Computed values

At the PBE0-D3(BJ) level, the gas-phase reaction HfCl4 + HF → HfFCl3 + HCl shows a ΔrH(298 K) of -17.3 kJ mol⁻¹ and an entropy of reaction, ΔS_rxn (T = 298 K, P = 1 bar) of 15 J/(mol K).

According to r²SCAN+rVV10, bulk hcp Re (free of mechanical stress) (remark: not checked against measurements) has a lattice constant a of 2.756 Å and a lattice constant c of 4.456 Å.

At the rev-vdW-DF2 level, OH adsorbed on bare Co(0001) (coverage 1.19 per nm², intact) (remark: the same calculation in r2SCAN+rVV10 missed its lab check) shows a binding energy to the surface (negative if bound) of -3.64 eV.

According to r²SCAN+rVV10, single Rh atom on freestanding GaSe monolayer with one Se vacancy in the top Se layer (at the site of strongest binding) has a height above the mid-plane of the sheet of 0.15 angstrom, a Bader effective charge of Rh, positive for electron loss of -0.77 e, a Hirshfeld magnetic moment of Rh of 0.32 μB, a total spin moment M_tot of 1 μB, a nearest-neighbor Rh–Ga distance of 2.39 angstrom and a nearest-neighbor Rh–Se distance of 2.66 angstrom.